DFT results

| Crystal | System | Functional | Remark | Result |
|---|---|---|---|---|
| wurtzite GaN | Li substitutional on Ga next to a B substitutional on Ga, charge -2, atom: N with 1 B at 1.55 Å, 2 Ga at 1.93 Å and 1 Li at 2.14 Å, 1.5 Å from the defect | r²SCAN ΔSCF | such values missed their lab check | N 1s core-level shift (CLS) referenced to the ideal bulk crystal -1.48 eV; initial-state contribution to the N 1s core-level shift relative to the perfect crystal -1.65 eV; ΔEB(N 1s) due to final-state effects (vs. the pristine host) 0.17 eV |
| pre-reactive complex for the protonolysis reaction MoI4 + CH3OH → Mo(CH3O)I3 + HI in the gas phase | total spin 1 | ωB97X-D3(BJ) | - | hydrogen–iodine distance for the bond that the reaction forms 2.83 Å; H-I Mayer bond order (bond formed by the reaction) 0.03 |
| diffusive transport of aluminum in the bulk of rhodium | - | DFT (PBEsol) | the same calculation in r2SCAN missed its lab check | migration energy of the Al–vacancy pair on Rh sites 1.81 eV |
| β-Ga2O3, clean (010) surface | ordered monolayer of the sulfonic acid C10H5F17O3S (R-SO3H → RSO3* + H*, R = 1H,1H,2H,2H-perfluorodecyl, H* on a surface anion) | rev-vdW-DF2 | this kind of calculation missed its lab check | grafting density σ with the lower energy per molecule (tested at 1.46 and 2.91) 1.46 molecules/nm² |